Simulation summary

1. GaAlO3 in R3c, neutral Al vacancy, 40-atom cell, from the pure elements: PBEsol defect formation enthalpy ΔH_f 12.4 eV
2. As6Ga8PSb in Pmm2, #25, neutral Sb_As center (site 2 of 3), supercell size: 32 atoms, reference: pure elements: PET-OMAD-S (machine-learned potential) defect formation enthalpy ΔH_f 0.6 eV
3. cubic F3Sc, neutral V_F center, Sc-rich limit, 32-atom supercell: vdW-DF-cx (remark: doubtful: it includes the strain energy of another functional's geometry) defect formation enthalpy ΔH_f 1.3 eV
4. α-AlF3 in R-3c, neutral Al vacancy, 32-atom cell, Al-rich: LDA (remark: doubtful: it includes the strain energy of another functional's geometry) defect formation enthalpy ΔH_f 18.7 eV
5. Hf2CO in R-3m, neutral O vacancy, 28-atom cell, from the pure elements: PBEsol (remark: doubtful) defect formation enthalpy ΔH_f 4.5 eV
6. GeSi2N4 in Pm, neutral Si vacancy (site 1 of 4), 28-atom cell, from the pure elements: MACE-MPA-0 (machine-learned potential) defect formation enthalpy ΔH_f 11.5 eV
7. Mg3Cd5Se2Te6 in R3m, neutral Se vacancy (next to 4 Cd), 48-atom cell, from the pure elements: LDA defect formation enthalpy ΔH_f 2.7 eV
8. AgAl6 in C2/m, #12, neutral V_Al center (next to 1 Ag and 11 Al), Al-rich limit, 28-atom supercell: PBEsol (remark: doubtful) defect formation enthalpy ΔH_f 0.7 eV
9. ordered HfSe0.5Te1.5 in P3m1, #156, neutral V_Te center (site 3 of 3), supercell size: 24 atoms, reference: pure elements: SCAN (remark: doubtful: it includes the strain energy of another functional's geometry) defect formation enthalpy ΔH_f 0.8 eV
10. Al2O3 in R3m, neutral O vacancy (site 2 of 3), 35-atom cell, O-rich: LDA (remark: doubtful: it includes the strain energy of another functional's geometry) defect formation enthalpy ΔH_f 7.2 eV
11. L10 NiZn, neutral V_Zn center, Zn-rich chemical potentials, 32 atoms per supercell, biaxial ε_∥ = +3% in (001): PET-OMat-S (machine-learned potential) defect formation enthalpy ΔH_f 2.0 eV
12. Ru2RhNiAl4 in R-3m, neutral Ni vacancy, 32-atom cell, from the pure elements: PET-OMat-S (machine-learned potential) defect formation enthalpy ΔH_f 2.2 eV
13. Cu2IN2Sc in P-6m2, #187, neutral V_Cu center, supercell size: 24 atoms, reference: pure elements: PET-MAD-S 1.6 (machine-learned potential) defect formation enthalpy ΔH_f 0.9 eV
14. AuCu3-type Ga3Lu, neutral V_Ga center, Lu-rich limit, 32-atom supercell: MACE-MPA-0 (machine-learned potential) defect formation enthalpy ΔH_f 0.4 eV
15. ordered W0.5Mo0.5S2, neutral S_Mo center in a sheet, supercell size: 36 atoms, reference: pure elements: PBE defect formation enthalpy ΔH_f 6.2 eV
16. AgCuIn2Se4 in I-4, #82, neutral V_Ag center, supercell size: 32 atoms, reference: pure elements: PW91 (remark: doubtful: it includes the strain energy of another functional's geometry) defect formation enthalpy ΔH_f 0.4 eV
17. ordered KBr0.5Cl0.5 in P4/mmm, #123, neutral Li_i center, supercell size: 32 atoms, reference: pure elements: PBE (remark: doubtful: it includes the strain energy of another functional's geometry) defect formation enthalpy ΔH_f 1.8 eV
18. LaSbTe in P4/nmm, #129, neutral V_Te center, supercell size: 24 atoms, reference: pure elements: revTPSS (remark: doubtful: it includes the strain energy of another functional's geometry) defect formation enthalpy ΔH_f 2.8 eV
19. Pb2TeO5 in C2/c, neutral O vacancy (site 2 of 3), 32-atom cell, from the pure elements: SevenNet-0 (machine-learned potential) defect formation enthalpy ΔH_f 1.7 eV
20. Ga3Al3P5As in P3m1, neutral P vacancy (site 5 of 5), 36-atom cell, from the pure elements: PBEsol (remark: doubtful) defect formation enthalpy ΔH_f 3.4 eV
21. Al3AsP2 in P3m1, #156, neutral Cu_i center, supercell size: 24 atoms, reference: pure elements: MACE-MPA-0 (machine-learned potential) defect formation enthalpy ΔH_f 1.4 eV
22. Mo2RuCo in P4/mmm, neutral Ru-on-Co antisite, 32-atom cell, from the pure elements: r²SCAN defect formation enthalpy ΔH_f -0.3 eV
23. CSi5 in I-4m2, #119, neutral V_C center, Si-rich limit, 54-atom supercell: PET-OMat-S (machine-learned potential) defect formation enthalpy ΔH_f 2.0 eV
24. ordered Sn0.2Si0.8C in Cm, #8, neutral C_Si center (site 1 of 4), supercell size: 30 atoms, reference: pure elements: LDA defect formation enthalpy ΔH_f 3.9 eV